At the GGA-PBEsol level, the (110) surface of orthorhombic In3P2Sb (Cmc21) (8.4 Å thick film) shows a computed minimum direct energy gap of 1.280 eV.